Computed values

Q: What does rev-vdW-DF2//r2SCAN+rVV10 give for H2 adsorbed on amorphous Ta2O5 with 4.7 OH per nm², carrying the product of O-H* + MoO2(acac)2 → O-MoO2(acac)* + Hacac (1.27 nm² cell) (remark: not checked against measurements; one patch of a glass that a learned potential made; the precursor's own reaction is doubtful; the reference surface relaxed to a lower form; the slab has a lower form)?
A: The molecular adsorption energy (negative if bound) is -0.11 eV.

Task: estimate the r2SCAN+rVV10 result for the reaction Ru(tmm)(CO)3 → Ru(tmm)(CO)2* + CO* (Ru(tmm)(CO)3 = tricarbonyl(trimethylenemethane)ruthenium) at a full inhibitor layer of butylsilane (bound by SiH3(nBu) → SiC4H10* + H2; 6.3 per nm²), less one molecule per cell, on clean Ru(0001) surface (in-plane cell area 1.57 nm²) (remark: not checked against measurements; a higher saddle may lie on the way; a spectator ligand has slipped on or left its metal; from a constrained structure, not a true saddle; other bonds change too; the inhibitors move aside, over an unknown barrier; the reference layer relaxed to a lower form).
Answer: transition-state energy (relative to the separated reactants) 2.21 eV, activation barrier (from the adsorbed state) 2.63 eV and shift of the transition-state energy by the inhibitor (inhibited less uninhibited surface, each at its best site) 6.15 eV

Task: estimate the transition-state theory on r2SCAN+rVV10 result for the reaction C9H13O3Si* + H2O → SiPh(OMe)3 + OH* at a full inhibitor layer of trimethoxy(phenyl)silane (bound by SiPh(OMe)3 → SiC9H13O3* + ½ H2; 1.3 per nm²) on clean W(110) surface (surface cell area 1.48 nm², p = 10 Pa) (remark: this method missed its lab check on layers' densities and losses; a higher saddle may lie on the way; crowded by its periodic images; includes a rearrangement of the surface; some of the layer's molecules broke further as it was packed).
Answer: Arrhenius activation energy of the reaction from the adsorbed state (250 °C) 0.75 eV, log10 of the prefactor of the reaction from the adsorbed state in s⁻¹ (250 °C) 12.6 and log10 of the rate constant of the reaction from the adsorbed state in s⁻¹ (250 °C) 5.4

Task: estimate the r2SCAN+rVV10 result for the reaction Mo(CO)6 → Mo(CO)5* + CO* at a full inhibitor layer of butyltrihydroxysilane (bound by Si(nBu)(OH)3 → SiC4H11O3* + ½ H2; 5.6 per nm²), less one molecule per cell, on clean TiN (100) facet (in-plane cell area 1.78 nm²) (remark: not checked against measurements; a surface atom is drawn up, over an unknown barrier; from a constrained structure, not a true saddle; its electronic state is in doubt).
Answer: transition-state energy (relative to the separated reactants) 5.30 eV, activation barrier (from the adsorbed state) 5.92 eV and shift of the transition-state energy by the inhibitor (inhibited less uninhibited surface, each at its best site) 6.38 eV

Q: What does r2SCAN+rVV10 give for bis(ethylcyclopentadienyl)ruthenium adsorbed on a full inhibitor layer of butanethiol (bound by BuSH + OH* → C4H9S* + H2O; 5.8 per nm²) on hydroxylated hexagonal La2O3(0001) (10.0 OH/nm²) (in-plane cell area 1.20 nm²) (remark: not checked against measurements; crowded by its periodic images; the slab has a lower form; the surface has many forms, and lower ones may exist)?
A: The molecular adsorption energy (negative if bound) is -0.58 eV.

Task: estimate the transition-state theory on r2SCAN+rVV10 result for the reaction [C4H9O3P]* + HfCl4 → Cl* + [C4H9O3P]HfCl3* at a full inhibitor layer of butylphosphonic acid (bound by BuPO3H2 → PC4H10O3* + H*; 2.8 per nm²), less one molecule per cell, on wurtzite CoO(0001) with 5.7 bridging OH per nm² (a model of native cobalt oxide) (surface cell area 1.40 nm², p = 10 Pa) (remark: not checked against measurements; from a constrained structure, not a true saddle; the product can fall back, so it assumes a further step that takes 1 s; with estimated vibrations).
Answer: log10 of the net rate per site in s⁻¹, ignoring competing reactions (150 °C) -9.1, log10 of the net rate per site in s⁻¹, ignoring competing reactions (250 °C) -7.1 and log10 of the net rate per site in s⁻¹, ignoring competing reactions (350 °C) -5.8

Task: estimate the transition-state theory on rev-vdW-DF2//r2SCAN+rVV10 result for the reaction Ru(cymene)(chd) → Ru(cymene)* + chd (Ru(cymene)(chd) = (1,3-cyclohexadiene)(p-cymene)ruthenium) on amorphous Al2O3 film surface with an areal OH density of 7.2/nm² (surface cell area 1.11 nm², p = 10 Pa) (remark: this method missed its lab check on sticking probabilities; a lower path may exist; crowded by its periodic images; includes a surface proton's move; one patch of a glass that a learned potential made; the products lie above the transition state; the saddle may be that of another motion; the slab has a lower form).
Answer: log10 of the rate constant of the reaction from the adsorbed state in s⁻¹ (250 °C) -1.3

Task: estimate the r2SCAN+rVV10 result for tetrakis(ethylmethylamido)hafnium adsorbed on disordered RuO2 on Ru(0001) with an OH density of 3.8 nm⁻² (ruthenium native-oxide model) (in-plane cell area 1.57 nm²) (remark: not checked against measurements; a lower, reacted state exists; includes a change of the surface's moments; includes a rearrangement of the surface; one patch of a glass that a learned potential made).
Answer: molecular adsorption energy (negative if bound) -3.04 eV

Q: What does optB88-vdW//r2SCAN+rVV10 give for the reaction [C4H9S]* + Ru(EtCp)2 → EtCp* + [C4H9S]Ru(EtCp) (Ru(EtCp)2 = bis(ethylcyclopentadienyl)ruthenium) at a full inhibitor layer of butanethiol (bound by BuSH → C4H9S* + ½ H2; 7.0 per nm²) on clean Rh(111) surface (in-plane cell area 0.99 nm²) (remark: not checked against measurements; a structure isn't fully relaxed; a surface atom is drawn up, over an unknown barrier; an inhibitor lifts off the surface, over an unknown barrier; from a constrained structure, not a true saddle; its electronic state is in doubt; r2SCAN+rVV10's magnetism here may be an artefact)?
A: The transition-state energy (relative to the separated reactants) is 3.92 eV and the activation barrier (from the adsorbed state) is 4.75 eV.

Task: estimate the transition-state theory on HSE06-D3(BJ)//r2SCAN+rVV10 result for the reaction O-H* + Hf(MeCp)2Me2 → O-Hf(MeCp)2Me* + CH4 (Hf(MeCp)2Me2 = dimethylbis(methylcyclopentadienyl)hafnium) at a full inhibitor layer of acetylacetone (enol) (bound by Hacac + OH* → C5H7O2* + H2O; 3.3 per nm²), less one molecule per cell, on amorphous HfO2 film surface with an areal OH density of 6.7/nm² (surface cell area 1.19 nm², p = 10 Pa) (remark: not checked against measurements; a surface atom is drawn up, over an unknown barrier; one patch of a glass that a learned potential made; with estimated vibrations).
Answer: Arrhenius activation energy of desorption of the gaseous product (250 °C) 0.00 eV and log10 of the rate constant of desorption of the gaseous product in s⁻¹ (250 °C) 12.9

Task: estimate the transition-state theory on r2SCAN+rVV10 result for bis(ethylcyclopentadienyl)ruthenium adsorbed on OH/H-terminated Si0.5Ge0.5(100) (Si-OH and Ge-H on every dimer, alternating from side to side along the row) (in-plane cell area 1.22 nm²) (remark: not checked against measurements; one random arrangement of the alloy).
Answer: Arrhenius activation energy of molecular desorption (250 °C) 0.88 eV, log10 of the prefactor of molecular desorption in s⁻¹ (250 °C) 17.5, log10 of the rate constant of molecular desorption in s⁻¹ (150 °C) 7.0, log10 of the rate constant of molecular desorption in s⁻¹ (250 °C) 9.0, log10 of the rate constant of molecular desorption in s⁻¹ (350 °C) 10.4 and log10 of the rate constant of molecular desorption in s⁻¹ (450 °C) 11.3

Task: estimate the ωB97M-V//r2SCAN+rVV10 result for H2 adsorbed on amorphous SiO2 with 4.1 OH per nm², carrying the product of O-H* + CoCp2 → O-Co(C5H5)* + CpH (1.45 nm² cell) (remark: not checked against measurements; one patch of a glass that a learned potential made; the precursor's own reaction is doubtful; the slab has a lower form).
Answer: molecular adsorption energy (negative if bound) -0.05 eV

Q: What does optB88-vdW//r2SCAN+rVV10 give for the reaction [C6H6N]* + Hf(MeCp)2Me2 → Me* + [C6H6N]Hf(MeCp)2Me (Hf(MeCp)2Me2 = dimethylbis(methylcyclopentadienyl)hafnium) at a full inhibitor layer of aniline (bound by aniline → C6H6N* + ½ H2; 5.4 per nm²) on clean Cu(111) surface (in-plane cell area 1.48 nm²) (remark: not checked against measurements; a surface atom is drawn up, over an unknown barrier; an inhibitor lifts off the surface, over an unknown barrier; an unconfirmed saddle)?
A: The transition-state energy (relative to the separated reactants) is 0.88 eV and the activation barrier (from the adsorbed state) is 1.57 eV.

Q: What does r2SCAN+rVV10 give for the reaction O-[C4H12NSi]* + HfCl4 → O-HfCl3* + [C4H12NSi]Cl at a full inhibitor layer of bis(dimethylamino)dimethylsilane (bound by SiMe2(NMe2)2 + H* → SiC4H12N* + C2H7N; 1.4 per nm²), less one molecule per cell, on Cu2O(100) with 5.6 bridging OH/nm² (model of native copper oxide) (in-plane cell area 1.43 nm²)?
A: The Bader charge of the reacting O atom at the transition state is -1.33 e, the Bader charge of the reacting Si atom at the transition state is 2.92 e and the Bader charge of the reacting Cl atom at the transition state is -0.65 e.

Q: What does transition-state theory on optB88-vdW//r2SCAN+rVV10 give for the reaction Hf(NMe2)4 → C8H23HfN4* + H* (by C-H scission; Hf(NMe2)4 = tetrakis(dimethylamido)hafnium) at a full inhibitor layer of butanal (bound by butanal → C4H7O* + H*; 3.8 per nm²) on bare C54-TiSi2(001) (1.57 nm² cell, gas at 10 Pa) (remark: not checked against measurements; a product has no bond to the surface, and might desorb; an unconfirmed saddle; assumes that the H is carried off; the inhibitors move aside, over an unknown barrier; the slab has a lower form; with estimated vibrations)?
A: The log10 of the net rate per site in s⁻¹, ignoring competing reactions (150 °C) is -3.9, the log10 of the net rate per site in s⁻¹, ignoring competing reactions (250 °C) is -4.5 and the log10 of the net rate per site in s⁻¹, ignoring competing reactions (350 °C) is -5.0.

Q: What does transition-state theory on HSE06-D3(BJ)//r2SCAN+rVV10 give for the reaction O-H* + Ru(dmbd)(CO)3 → O-Ru(CO)3(dmbd·H)* (Ru(dmbd)(CO)3 = tricarbonyl(2,3-dimethylbutadiene)ruthenium) on amorphous InGaZnO4 film surface with an areal OH density of 6.9/nm² (surface cell area 1.16 nm², p = 10 Pa) (remark: r2SCAN+rVV10 missed its lab check on sticking probabilities; a lower path may exist; one patch of a glass that a learned potential made; the slab has a lower form; with estimated vibrations)?
A: The log10 of the rate constant of the reaction from the adsorbed state in s⁻¹ (250 °C) is -5.0.

Task: estimate the transition-state theory on rev-vdW-DF2//r2SCAN+rVV10 result for the reaction N-H* + MoO2Cl2 → N-MoO2Cl* + HCl at a full inhibitor layer of butanethiol (bound by BuSH + NH2* → C4H9S* + NH3; 3.4 per nm²), less one molecule per cell, on Si(100)(2×1) saturated with one NH2/H pair per dimer (all NH2 on one side of the row) (surface cell area 1.18 nm², p = 10 Pa) (remark: not checked against measurements; an unconfirmed saddle; with estimated vibrations).
Answer: log10 of the net rate per site in s⁻¹, ignoring competing reactions (250 °C) -2.4, log10 of the net rate per site in s⁻¹, ignoring competing reactions (400 °C) -2.1 and log10 of the net rate per site in s⁻¹, ignoring competing reactions (550 °C) -1.8

Q: What does rev-vdW-DF2//r2SCAN+rVV10 give for the reaction Ru(chd)(CO)3 → C9H7O3Ru* + H* (by C-H scission; Ru(chd)(CO)3 = tricarbonyl(1,3-cyclohexadiene)ruthenium) on bare Co(0001) (0.84 nm² cell) (remark: not checked against measurements)?
A: The reaction energy (from the separated reactants to the adsorbed products) is -2.40 eV.

Q: What does transition-state theory on rev-vdW-DF2//r2SCAN+rVV10 (no better than guessing on published processes) give for the initial uptake of bis(hexafluoroacetylacetonato)copper with no inhibitor on clean Ru(0001) vs. a-Si3N4 bearing 4.3 NH2/nm² and 4.3 NH/nm² (precursor supplied at 10 Pa) (remark: this method missed its lab check on sticking probabilities; first steps on ideal surfaces, not a film's selectivity; one patch of a glass that a learned potential made; the limits are for a further step that takes 1 s or no time; the slab has a lower form; this approach missed its lab check on selectivity; uptake on Ru(0001) may be too high; uptake on Si3N4 may be too low)?
A: The lower limit of log10 of the uptake rate on Ru(0001) over that on Si3N4 (150 °C) is 0.0 and the upper limit of log10 of the uptake rate on Ru(0001) over that on Si3N4 (150 °C) is 4.4.

Q: What does transition-state theory on optB88-vdW//r2SCAN+rVV10 give for the reaction Si-H* + Hf(NEtMe)4 → Si-Hf(NEtMe)3* + HNEtMe (Hf(NEtMe)4 = tetrakis(ethylmethylamido)hafnium) on 4H-SiC(0001) surface with each outermost Si atom capped by a single H (surface cell area 1.56 nm², p = 10 Pa) (remark: not checked against measurements; on the hexagonally stacked one of this polytype's two terraces)?
A: The Arrhenius activation energy of desorption of the gaseous product (250 °C) is 0.51 eV and the log10 of the rate constant of desorption of the gaseous product in s⁻¹ (250 °C) is 11.1.